Simulation summary

one additional O atom incorporated in an amorphous Zr₄₁Si₁₁N₄₈ matrix (in one cell, at the most stable site, with nearby atoms Si 1.71, Zr 2.16, Zr 2.17 Å away) was studied in r2SCAN meta-GGA (remark: a most stable site has a host atom moved to another place, and a lower one may have been missed; a learned potential made the glass), where its Bader charge of O equals -1.55 e, its rough partial volume of O equals 17.8 Å³ and its largest displacement of a host atom (one of Si) equals 4.18 Å.

Within binary-encounter-Bethe (BEB) theory on G0W0 levels//ωB97X-D3(BJ), gaseous ZnMe(OH) (name: hydroxo(methyl)zinc) (remark: this method missed its lab check) is found to have a peak total electron-impact ionization cross section of 8.20 Å².

Within ωB97M-V//r²SCAN+rVV10 with a CCSD(T) cluster correction, the reaction GeH3SiH3(g) + H* → GeH3* + SiH4(g) (exchange with a surface group; the two bonds swap partners) at a surface Sn atom next to Ge on H-terminated Ge(001)-(2×1) (2.56 nm² slab cell) (remark: not checked against measurements; the path's product lies well above the lowest) is found to have a reverse barrier (from the adsorbed products) of 1.14 eV.

the elementary step Si₂H₆* → 2 SiH₃* on a NiSi₂(111) slab with Si termination and 5.2 CH₂CHCH₂/nm² precoverage (simulation cell of 1.15 nm² in the surface plane) was studied in rev-vdW-DF2 (remark: this method missed its lab check on clean surfaces' barriers; the surface itself rearranges; the layer has a lower arrangement that the search missed; counts from the reactant's rearranged layer; the search may have missed a lower arrangement of the layer; no saddle, and the path may rise further), where its energy of the proposed path's top above the separately adsorbed products equals 2.92 eV.

a ferroelectric Pca2_1 Hf₀.₅Zr₀.₅O₂(001) film sandwiched between N-terminated TiN(111) electrodes under short-circuit conditions (N = 8 cation planes, ordered alloy, strained rock-salt TiN fitted to the film, atomically sharp single-domain model, polarization referenced to cubic fluorite, 1/2 O removed for every outermost cation at the top interface, polarization directed toward the top interface) was studied in r²SCAN+rVV10 (remark: not checked against measurements; an electrode reconstructed), where its out-of-plane electric field in the film (negative if it opposes the polarization) equals 0.9 MV/cm.

Within optB88-vdW on rev-vdW-DF2 geometries, an ordered monolayer of the amine C8H19N (R-NH2 → RNH2*, R = octyl) on bare Ir(111) (3.93 molecules per nm², 1 per cell) (remark: this kind of calculation missed its lab check; such changes were mostly too negative; noisy by about 0.05 eV) is found to have a change in work function on coating of -3.10 eV.

Within r²SCAN+rVV10//rev-vdW-DF2, the reaction Rh(CH2CHCH2)(CO)2* → Rh(CH2CHCH)(CO)2* + H* on Rh(211) precovered with 11.2 H per nm² (1.07 nm² cell) (remark: the same calculation in rev-vdW-DF2 missed its lab check on clean surfaces' barriers; the layer rearranges into a higher form than its reference, and a lower one may exist; the slab's lower magnetic state isn't used) is found to have an activation barrier from the adsorbed reactant of 0.63 eV and an energy of the transition state relative to the gas-phase reactant of -3.33 eV.

A free-standing 0.46 nm thick (010) film of RhSi (Pnma) (3 atomic layers, 300 K, current along [100]) was studied in PBEsol + non-self-consistent spin-orbit coupling on rescaled r²SCAN geometries (remark: not checked against measurements; functionals differ widely on its moments; run without spin, though it may be magnetic), where its ballistic conductance per width equals 2.73 G₀/nm, its ballistic conductance per cross-sectional area equals 0.458 ×10¹⁵ S/m², its ratio to the bulk's ballistic conductance per area equals 3.89 and its ratio to the bulk's conductivity (at the same constant relaxation time) equals 5.21.